Calculated properties

compound & space group & case & functional & remark & result \\
\hline
Ti$_4$Zr$_3$HfGe$_4$ & #38 & - & SG4 & - & electronic DOS in a window of about ±0.4 eV centered on the Fermi energy 0.944 states/eV per atom \\
Ni3InC & R-3m & - & HSE06 & - & electronic DOS in a window of about ±0.4 eV centered on the Fermi energy 0.312 states/eV per atom \\
Ti2InN & P63/mmc & - & PBEsol & - & electronic DOS in a window of about ±0.4 eV centered on the Fermi energy 0.523 states/eV per atom \\
Ti3Cu3O & Fd-3m & - & r2SCAN+rVV10 & - & electronic DOS in a window of about ±0.4 eV centered on the Fermi energy 0.857 states/eV per atom \\
AlMo$_2$Ti$_3$ & #123 & neutral Ti on the Mo site, 24-atom simulation cell & PBEsol & - & electronic DOS in a window of about ±0.4 eV centered on the Fermi energy 1.001 states/eV per atom \\
Cu$_2$Pt$_7$Ba$_3$ & #166 & - & PBEsol & - & electronic DOS in a window of about ±0.4 eV centered on the Fermi energy 0.446 states/eV per atom \\
CaTl3 & Pm-3m & - & LDA & - & electronic DOS in a window of about ±0.4 eV centered on the Fermi energy 0.543 states/eV per atom \\
Ni$_2$FeAlC & #123 & - & r²SCAN & - & electronic DOS in a window of about ±0.4 eV centered on the Fermi energy 0.459 states/eV per atom; spin polarization ratio near the Fermi energy 13.11 %; largest atomic spin magnetic moment 1.986 μB \\
LaAl2C2 & P-3m1 & neutral C interstitial, 30-atom cell & MS-PBEl & - & electronic DOS in a window of about ±0.4 eV centered on the Fermi energy 0.197 states/eV per atom \\
Cr$_2$Nb$_2$HfN$_5$ & #160 & - & OFR2 & doubtful: the cells may differ in a second way, such as a distortion that only some of them made, so their differences needn't come from the stated change & electronic DOS in a window of about ±0.4 eV centered on the Fermi energy 0.418 states/eV per atom; spin polarization ratio near the Fermi energy 11.02 % \\
Mg2Hf2Pt3 & R-3m & Ta substituting for Hf, 1 in 8 & HISS & - & electronic DOS in a window of about ±0.4 eV centered on the Fermi energy 0.339 states/eV per atom \\
CuAl2-type iron distannide & - & Nb on the Fe site, 25% Nb substitution & LDA (VWN) & not the ground state & electronic DOS in a window of about ±0.4 eV centered on the Fermi energy 0.747 states/eV per atom; spin polarization ratio near the Fermi energy -23.60 %; net spin magnetisation per cell 4.387 μB; largest atomic spin magnetic moment 2.025 μB \\